First-principles data

cuprite (Cu2O) (P = 8 GPa) was studied in r2SCAN, where its lowest optical-branch frequency at the BZ center (negative for an imaginary mode) equals 65.50 1/cm. Within MACE-MPA-0+D3(BJ) (machine-learned potential), tetragonal CsLiZnSe2 [#119] is found to have a lowest optical-branch frequency at the BZ center (negative for an imaginary mode) of 61.34 1/cm. Within PET-MAD-S 1.6 (machine-learned potential), tetragonal Cd2GeSiBi4 [#82] (remark: metallic, and in good metals electrons carry most of the heat; the lattice part leaves out scattering by electrons, so may be too high) is found to have a lowest optical-branch frequency at the BZ center (negative for an imaginary mode) of 25.66 1/cm, a κl,avg (300 K) of 3.461 W/m·K, a 300 K lattice thermal conductivity (LTC) transverse to the c axis of 3.547 W/m·K, a κL,c(300 K) of 3.289 W/m·K and a κl,avg (300 K, no isotope scattering) of 3.481 W/m·K. 3R-NbS2 [#160] (+1% equibiaxial strain in (0001)) was studied in rVV10, where its lowest optical-branch frequency at the BZ center (negative for an imaginary mode) equals 198.0 1/cm. Within HSE03, tetragonal Mo2IrSi3 [#123] is found to have a lowest optical-branch frequency at the BZ center (negative for an imaginary mode) of 37.18 1/cm. rhombohedral La2RhTe [#166] was studied in PBEsol, where its lowest optical-branch frequency at the BZ center (negative for an imaginary mode) equals 75.70 1/cm. hexagonal TiS [#194] (-0.8% equibiaxial strain in (10-10)) was studied in LDA, where its lowest optical-branch frequency at the BZ center (negative for an imaginary mode) equals 266.1 1/cm. Within PBEsol, PtS [P42/mmc] (-4.5% biaxial strain in the (100) plane) is found to have a lowest optical-branch frequency at the BZ center (negative for an imaginary mode) of 105.5 1/cm.